First-principles data

Calculations on Mg4ZnCdO6 [C2] (+2% uniaxial strain along [010]) with PET-MAD-S 1.6 (machine-learned potential) yield a strain energy of 3.075 meV atom⁻¹ and a uniaxial stress (tension positive) of 4.733 GPa.

Calculations on Sb$_2$Se$_2$Te [R$\bar{3}$m] ([11$\bar{2}$0] axis strained uniaxially by -2%) with r2SCAN+D3(BJ) yield a strain energy of 2.357 meV atom⁻¹ and a uniaxial stress (tension positive) of -1.323 GPa.

Calculations on MnCo4Te6 [R-3] (-2% biaxial strain in the (0001) plane) with PET-OMat-S (machine-learned potential) (remark: not the ground state) yield a strain energy of 5.218 meV atom⁻¹ and a mean biaxial stress (tension positive) of -2.147 GPa.

Calculations on rhombohedral BiFeO$_3$ [R3c] ((11$\bar{2}$0) in-plane biaxial strain of +2%, no out-of-plane cell relaxation) with SevenNet-l3i5 (machine-learned potential) yield a strain energy of 6.386 meV atom⁻¹ and a mean biaxial stress (tension positive) of 3.763 GPa.

With MACE-MPA-0 (machine-learned potential), we obtain for Sc$_2$FeCo$_3$ [R$\bar{3}$m] ((0001) plane strained biaxially by -1.6%) a strain energy of 4.973 meV atom⁻¹ and a mean biaxial stress (tension positive) of -3.723 GPa.

Calculations on C$_8$H$_8$BrNO$_2$ [P2$_1$] (+2.25% shear, axes [100] and [010]) with r2SCAN+D3(BJ) yield a strain energy of 0.100 meV atom⁻¹ and a shearing stress of 0.125 GPa.

Calculations on Cd$_5$Hg$_3$S$_8$ [P3m1] ((11$\bar{2}$0) plane strained biaxially by +0.8%) with Stillinger-Weber (force field) yield a strain energy of 1.225 meV atom⁻¹ and a mean biaxial stress (tension positive) of 0.979 GPa.

Calculations on LaPtGaN [P4/nmm] ([100] axis strained uniaxially by +2.4%) with PET-OMat-S (machine-learned potential) yield a strain energy of 2.573 meV atom⁻¹ and a uniaxial stress (tension positive) of 2.088 GPa.

Calculations on Ga$_4$AlAsP$_4$ [Imm2] (+4.5% shear, axes [100] and [010]) with PET-OMAD-S (machine-learned potential) yield a strain energy of 3.811 meV atom⁻¹ and a shearing stress of 1.307 GPa.

Calculations on Rb2HgF6 [Fm-3m] (+0.8% uniaxial strain along [001]) with r2SCAN meta-GGA yield a strain energy of -0.029 meV atom⁻¹ and a uniaxial stress (tension positive) of -0.034 GPa.

Calculations on CdHgZn6Te8 [Cm] (-3% uniaxial strain along [010]) with PET-OMAD-S (machine-learned potential) yield a strain energy of 4.426 meV atom⁻¹ and a uniaxial stress (tension positive) of -1.623 GPa.

With r2SCAN meta-GGA, we obtain for Sc$_4$NiPt$_3$Cu$_4$Sn$_4$ [P$\bar{4}$3m] ((001) in-plane biaxial strain of +3%, no out-of-plane cell relaxation) (remark: doubtful) a strain energy of 22.37 meV atom⁻¹.

With DFT (PBEsol), we obtain for hexagonal URe$_2$ (+3% [0001] uniaxial strain, lateral dimensions fixed) (remark: doubtful) a strain energy of 16.08 meV atom⁻¹.

With MACE-MPA-0 (machine-learned potential), we obtain for Al$_8$PAs$_3$Sb$_4$ [C2] ([010] axis strained uniaxially by +1.5%) a strain energy of 0.990 meV atom⁻¹ and a uniaxial stress (tension positive) of 0.831 GPa.

With EAM (force field), we obtain for D019 MoCo$_3$ ((0001) plane strained biaxially by +0.5%) a strain energy of 0.571 meV atom⁻¹ and a mean biaxial stress (tension positive) of 1.501 GPa.

With PET-OMat-S+D3(BJ) (machine-learned potential), we obtain for Ba2MgF6 [I4/mmm] (+2.25% shear strain between [001] and [100]) a strain energy of 0.845 meV atom⁻¹ and a shearing stress of 0.796 GPa.